Calculated properties

At the r2SCAN+U level, monoclinic FeMg3O4 (C2/m, no. 12) shows a modulus of elasticity in shear of 96 GPa and an elastic modulus (E) of 241 GPa.